Computed values

- Ga2AlAs3 [Cm]: DFT-PBEsol direction-averaged hole mass m_h (harmonic mean) 0.118 m0, energy per atom referenced to the Imm2 atomic arrangement -0.301 meV/atom
- In2Ag2SeS3 [C2]: DFT-PBEsol (remark: doubtful: the gap is so narrow that the bands may be inverted) direction-averaged hole mass m_h (harmonic mean) 0.120 m0
- AlB3N4 [P3m1], +1% biaxial strain in the (11-20) plane: r2SCAN+D4 direction-averaged hole mass m_h (harmonic mean) 0.925 m0
- In4CdMgO8 [F-43m], on the lattice of MgCdGa4O8: rSCAN (remark: doubtful) direction-averaged hole mass m_h (harmonic mean) 6.327 m0
- thallium iodide, two-dimensional crystal, +2% biaxial strain in its plane: DFT-r2SCAN direction-averaged hole mass m_h (harmonic mean) 0.411 m0
- RbNiCl3 [P63/mmc], -0.75% biaxial strain in the (0001) plane: DFT-r2SCAN (remark: doubtful) direction-averaged hole mass m_h (harmonic mean) 1.394 m0
- Ti2SnO6 [C222]: DFT (LDA) (remark: doubtful) direction-averaged hole mass m_h (harmonic mean) 2.709 m0
- Li2SrSnS4 [I-42m], -1.2% uniaxial strain along [100]: PBE+D3(BJ) direction-averaged hole mass m_h (harmonic mean) 0.772 m0, E_strain 0.725 meV/atom, tension-positive uniaxial stress -0.887 GPa
- ordered Mg0.25Zn0.75O [Cm]: DFT-PBE direction-averaged hole mass m_h (harmonic mean) 0.666 m0
- VPO5 [C2/c]: LAK (remark: doubtful) direction-averaged hole mass m_h (harmonic mean) 2.598 m0
- sodium oxide [Pn-3m]: DFT-r2SCAN direction-averaged hole mass m_h (harmonic mean) 1.109 m0
- ordered CsCl0.5Br0.5 [R-3m]: DFT-PBE (remark: doubtful) direction-averaged hole mass m_h (harmonic mean) 2.409 m0
- ZrTiN2O [Cc], -3% biaxial strain in the (001) plane, other dimensions held: DFT-PBE direction-averaged hole mass m_h (harmonic mean) 1.599 m0, E_strain 37.35 meV/atom, average in-plane stress (σ_xx + σ_yy)/2 (tensile > 0) -18.08 GPa
- cubic potassium tantalate, -3% uniaxial strain along [111]: DFT-PBE (remark: doubtful) direction-averaged hole mass m_h (harmonic mean) 1.545 m0
- zinc-blende AlAs [F-43m]: SCAN direction-averaged hole mass m_h (harmonic mean) 0.258 m0
- Al2GaInN4 [P-6m2], at 6 GPa: r2SCAN+D3(BJ)-ATM+SOC direction-averaged hole mass m_h (harmonic mean) 0.595 m0
- MoWS3Se [P3m1], -1% biaxial strain in the (0001) plane: PBE+D3(BJ) direction-averaged hole mass m_h (harmonic mean) 0.794 m0, E_strain 3.397 meV/atom, average in-plane stress (σ_xx + σ_yy)/2 (tensile > 0) -2.874 GPa
- HfSnSi2O8 [Imm2], +1.6% biaxial strain in the (001) plane, other dimensions held: DFT-r2SCAN direction-averaged hole mass m_h (harmonic mean) 1.702 m0, average in-plane stress (σ_xx + σ_yy)/2 (tensile > 0) 6.745 GPa
- AlIn6P5As2 [R3m], +3% biaxial strain in the (0001) plane: LAK direction-averaged hole mass m_h (harmonic mean) 0.231 m0
- AlIn2N3 [Cmc2_1], +2.25% biaxial strain in the (100) plane, other dimensions held: PBEsol+D3 direction-averaged hole mass m_h (harmonic mean) 0.220 m0, E_strain 15.03 meV/atom, average in-plane stress (σ_xx + σ_yy)/2 (tensile > 0) 7.434 GPa
- TiSnPb2O6 [P4mm]: DFT-r2SCAN direction-averaged hole mass m_h (harmonic mean) 0.633 m0, structural energy difference relative to the Pmm2 form -7.38 meV/atom
- WMo3S8 [P-6m2]: rVV10 direction-averaged hole mass m_h (harmonic mean) 0.789 m0, VRH shear modulus G 36.52 GPa, VRH Young's modulus 90.60 GPa, elastic constant C11 211.3 GPa, elastic constant C12 54.62 GPa
- AlInO3 [R3m], -2% biaxial strain in the (11-20) plane: AM05 (remark: doubtful) direction-averaged hole mass m_h (harmonic mean) 1.601 m0
- tantalum pentoxide [Cmmm]: RPBE direction-averaged hole mass m_h (harmonic mean) 2.264 m0